{"compound": "gaseous IrCp(NCMe)", "system": "name: (acetonitrile)(cyclopentadienyl)iridium", "method": "PBE0-D3(BJ)//ωB97X-D3(BJ)", "remark": "the singlet is spin-contaminated, so the true gap is probably about twice this", "singlet energy relative to the triplet (without ZPE) [eV]": 0.23}
{"compound": "CH2CCHC adsorbed on Ru(0001)", "method": "RPBE//rev-vdW-DF2", "remark": "the same calculation in rev-vdW-DF2 missed its lab check", "E_f (vs. CH4(g), H2(g)) [eV]": 4.84}
{"compound": "H-passivated Si(001)-2×1", "system": "reaction GeH3SiH3(g) + H* → SiH3* + GeH4(g) (exchange with a surface group; the two bonds swap partners) at a surface Ge atom next to Ge, periodic cell with a 2.36 nm² cross section", "method": "r2SCAN+rVV10", "remark": "not checked against measurements", "E_ads before reaction (negative = bound) [eV]": -0.35, "net energy change from isolated reactants to isolated products [eV]": -0.27, "reaction energy ΔE from non-interacting reactants to adsorbed products, desorption not included [eV]": -0.44, "ΔE for desorption of the volatile product [eV]": 0.17}
{"compound": "cubic gallium arsenide", "space_group": "F-43m, cubic", "system": "Ga-site P at the 90° As-core Shockley partial, Burgers vector 1/6⟨112⟩, line along ⟨110⟩, glide plane (111), core structure: glide set, with the double-period reconstruction, one defect per 16.0 Å of line", "method": "HSE06 on r2SCAN geometries", "remark": "not checked against measurements", "thermodynamically stable defect charge state at the core, midgap Fermi level [e]": -1, "most stable charge state in the bulk with the Fermi level at mid-gap [e]": 2, "bulk defect level (+2/+1) above Ev [eV]": 0.74, "bulk defect level (+1/0) above Ev [eV]": 0.89}
{"compound": "reaction Rh(acac)(CO)2* → Rh(acac)(CO)* + CO* on Rh(111) precovered with 3.8 NH per nm²", "system": "1.57 nm² cell, acac: acetylacetonate", "method": "harmonic transition-state theory on rev-vdW-DF2", "remark": "this method missed its lab check on clean surfaces' barriers; may be too fast, as any rise to the separated fragments isn't counted", "log₁₀ of the forward rate constant kf (s⁻¹) at 200 °C": 9.0, "log₁₀ of the forward rate constant kf (s⁻¹) at 300 °C": 9.8, "log₁₀ of the forward rate constant kf (s⁻¹) at 400 °C": 10.3, "log10 γ (reaction probability per gas-phase collision with the surface, no blocking by the layer, 300 °C)": 0.0}
{"compound": "gas-phase dissociative ionization e⁻ + ZnCl2(thf) → ZnCl2 + THF⁺ + 2 e⁻", "system": "thf: tetrahydrofuran", "method": "ωB97M-V//ωB97X-D3(BJ)", "remark": "not checked against measurements", "thermodynamic energy threshold E_thr at 0 K [eV]": 10.01}
{"compound": "phenol adsorbed on bare C54-TiSi2(001)", "system": "molecular adsorption, coverage 0.64 nm⁻²", "method": "r2SCAN+rVV10", "remark": "the thin slab distorts; the surface is metastable, as it has a lower form", "sum of the net atomic Bader charges over the adsorbate [e]": -1.50, "adsorbate-induced work-function shift, Δφ [eV]": -0.19}
{"compound": "dissociative attachment of a free electron to an isolated ZrF molecule producing Zr and F⁻", "method": "CCSD(T)//ωB97X-D3(BJ)", "remark": "not checked against measurements; a ground state's spin is unsure; an atom's spin-orbit lowering may be too small", "thermodynamic energy threshold E_thr at 0 K [eV]": 3.09}
{"compound": "V_O near the a-Al2O3/a-SiO2 interface", "system": "0.6 Å into the amorphous Al2O3 from interface 1, total charge 0, reaction: the O vacancy + H2 → 2 H on its cations", "method": "r2SCAN + transition-state theory with a kT/h prefactor", "remark": "one path at one site in one model; not checked against measurements", "log10 of the ZPE-corrected forward rate constant in s⁻¹ at 125 °C": 5.0, "log10 of the ZPE-corrected forward rate constant in s⁻¹ at 400 °C": 8.5, "common logarithm of the zero-point-corrected back-reaction rate in s⁻¹ at 125 °C": -8.9, "common logarithm of the zero-point-corrected back-reaction rate in s⁻¹ at 400 °C": 0.3}
{"compound": "a-Ga2O3", "system": "O atom (bonded to 3 Ga; 2.38 Å from the defect) at an O vacancy holding two H (charge 0; as two H on metals; the missing O was bonded to 3 Ga; nearest metals Ga at 1.8 Å, Ga at 1.8 Å, Ga at 2.5 Å, Ga at 3.1 Å and Ga at 3.5 Å)", "method": "HSE06 on r2SCAN geometries", "remark": "such values missed their lab check; a learned potential made the glass", "¹⁷O NMR quadrupolar coupling parameter C_Q [MHz]": 7.04}
{"compound": "second transition state in the aqueous cleavage of the B-O bond of B(OH)F-OSi(OH)3 (a cluster model of borosilicate glass) by water", "system": "3 further explicit waters, in pure water, associative path; at this point: H transfer", "method": "B3LYP-D4/C-PCM", "B–O distance to the leaving group [Å]": 1.440, "imaginary frequency magnitude [cm-1]": 584}
{"compound": "amorphous InGaZnO4 cooled from the melt at 3 K/ps", "system": "Ga atom (bonded to 5 O at 1.89 to 2.02 Å), quenched structure 8, no defects", "method": "DFT (r2SCAN)", "remark": "such values missed their lab check; a learned potential made the glass", "nuclear quadrupole coupling constant C_Q of ⁷¹Ga [MHz]": 12.0, "electric-field-gradient (EFG) asymmetry η": 0.34}
{"compound": "single Ir atom on freestanding pristine monolayer 1T-PtSe2", "method": "r2SCAN+rVV10", "remark": "not checked against measurements; may not be converged; a trap on the path costs more to leave", "permeation barrier across the sheet, referenced to the landing site [eV]": 1.05}
{"compound": "an isolated pair of neutral Mg and Rh atoms", "system": "lowest electronic state found, positive if the Rh end is positive", "method": "scalar-relativistic r2SCAN", "dipole moment at a separation of 0.2 Å [D]": -0.27, "dipole moment at a separation of 0.25 Å [D]": -0.90, "dipole moment at a separation of 0.3 Å [D]": -1.44, "dipole moment at a separation of 0.35 Å [D]": -1.96, "dipole moment at a separation of 0.4 Å [D]": -0.71, "dipole moment at a separation of 0.45 Å [D]": 1.42}
{"compound": "quartz (silica)", "space_group": "P3221, trigonal", "system": "O_i defect, charge 0, atom: Si with 4 O at 1.61 to 1.62 Å, 4.3 Å from the defect", "method": "DFT (r2SCAN)", "Si Bader charge q (ground state) [e]": 3.23, "shift in the QTAIM atomic charge of Si from its value in the defect-free crystal [e]": 0.00}
{"compound": "H3PO4-aided aqueous reaction of water with the SiO2 model cluster SiF3-OSiH3 that breaks the Si–O bond", "system": "microsolvated by 3 extra waters, 1 mol/L etchant, associative route", "method": "r2SCAN-D4/SMD//B3LYP-D4", "remark": "this method missed its lab check", "reactant-complex free energy at 25 °C, referenced to the free reactants [kJ/mol]": 17.1, "Gibbs energy of activation Δ‡G for TS1 measured from the isolated reactants (formation of the Si-O bond, 25 °C) [kJ/mol]": 36.3, "G_rel of the 1st intermediate (adduct, T = 25 °C, referenced to separated reactants) [kJ/mol]": 9.8, "ΔG of the second intermediate vs. separated reactants (adduct, 25 °C) [kJ/mol]": 19.4, "Gibbs free energy change for forming the third intermediate (adduct) from the isolated reactants at 25 °C [kJ/mol]": 23.8, "free energy of the Si–O bond-breaking transition state TS4 relative to the isolated reactants at 25 °C [kJ/mol]": 39.6}
{"compound": "charge-compensated Lu-doped tetragonal ZrO2 (P42/nmc) with Lu on 6.25% of cation sites and vacancies on 1.56% of O sites", "system": "lattice-matched to the polar phase's (111) plane under 0% biaxial strain, own minimum-energy orientation, cation disorder from a single Zr30Lu2O63 SQS", "method": "DFT (r2SCAN)", "remark": "the same calculation in r2SCAN+rVV10 missed its lab check", "direction-averaged clamped-strain static permittivity": 45.2, "static κ normal to the film at fixed strain, fourfold axis about 55° off the film normal": 43.7, "smallest principal value of εr^S (static)": 20.0, "median principal value of the static relative permittivity tensor, constant strain": 57.3, "largest principal static dielectric constant at fixed strain": 58.2}
{"compound": "Rh5 cluster adsorbed on the bare TiN(111) surface with Ti termination", "system": "lowest-energy isomer identified, without surface reaction", "method": "r2SCAN+rVV10", "remark": "this method missed its lab check; a larger cell may hold a lower, longer shape; the slab's magnetism may be an artefact", "energy per atom relative to the bulk metal [eV]": -0.62, "E_bind per atom, free-atom reference (positive = stable) [eV]": 6.40, "energy required to break up into separate 3- and 2-atom clusters on the surface [eV]": 0.48}
{"compound": "gaseous SiMe3(vinyl)", "system": "name: vinyltrimethylsilane", "method": "B2GP-PLYP-D3(BJ)//ωB97X-D3(BJ)", "remark": "not checked against measurements", "vertical IP [eV]": 9.78, "adiabatic IE [eV]": 9.15}
{"compound": "the gas-phase dissociative ionization e⁻ + GeCl2(OEt) → GeCl2 + OEt⁺ (rearranged) + 2 e⁻", "method": "r2SCAN-D4//ωB97X-D3(BJ)", "remark": "not checked against measurements", "thermodynamic energy threshold E_thr at 0 K [eV]": 8.13}
{"compound": "the gas-phase dissociative electron attachment e⁻ + P(OMe) → P + OCH3⁻", "method": "B2GP-PLYP-D3(BJ)//ωB97X-D3(BJ)", "remark": "not checked against measurements", "thermodynamic energy threshold E_thr at 0 K [eV]": 1.77}
{"compound": "freestanding 2H-phase MoS2 monolayer with one Mo atom replaced by Nb under 4% in-plane biaxial tension", "method": "rev-vdW-DF2", "remark": "such values missed their lab check", "E(+1/0) - E_VBM [eV]": -0.26, "donor ionization energy (+1/0) [eV]": 1.16, "charge-state transition energy E(+1/0) on the absolute vacuum scale [eV]": -6.20, "acceptor ionization energy (0/-1) [eV]": 0.44, "E_CBM - E(0/-1) [eV]": 0.47, "charge-state transition energy E(0/-1) on the absolute vacuum scale [eV]": -5.50}
{"compound": "Cl_O defect in amorphous In2O3", "method": "HSE06 (relaxed in HSE06)", "remark": "a learned potential made the glass; not checked against measurements; the sites that gave a value needn't be typical", "standard deviation σ of the site-resolved reaction energies for filling oxygen vacancies of charge +2 from ½Cl2 to give defects of charge +1 with the Fermi level at the bottom of the conduction band [eV]": 0.26}
{"compound": "aluminum arsenide", "system": "Sn_As defect, charge state -1, free-carrier scattering neglected, defect concentration 1 × 10²⁰ cm⁻³", "method": "HSE06 (partly with r2SCAN force constants) + T-matrix and Boltzmann transport", "remark": "the same calculation in r2SCAN missed its lab check on dopants that give free carriers; the defect's scattering is probably a little low", "average defect scattering rate of 0.5 THz phonons from the force-constant difference alone [ns⁻¹]": 0.0064, "average defect scattering rate of 1 THz phonons from the force-constant difference alone [ns⁻¹]": 0.11, "average defect scattering rate of 1.5 THz phonons from the force-constant difference alone [ns⁻¹]": 0.74, "average defect scattering rate of 2 THz phonons from the force-constant difference alone [ns⁻¹]": 4.5, "average defect scattering rate of 3 THz phonons from the force-constant difference alone [ns⁻¹]": 62, "average defect scattering rate of 4 THz phonons from the force-constant difference alone [ns⁻¹]": 39}